DFT results

formula; space group; method; theoretical bandgap [eV]
potassium aurate(III); Pmna; HSE06 hybrid DFT; 2.5